| Crystal | Symmetry | System | Functional | Remark | Result |
|---|---|---|---|---|---|
| Nb3WC4 | Fmm2 | - | HSE12 | doubtful: it includes the strain energy of another functional's geometry | enthalpy of mixing ΔH_mix from the P-6m2 end members WC and NbC 12.99 meV atom⁻¹ |
| Tl5Te2Br | I4/mcm | neutral Br-site vacancy, 32-site supercell, all Δμ = 0 relative to the elemental phases | MACE-MPA-0 (machine-learned potential) | - | ΔEf 2.01 eV |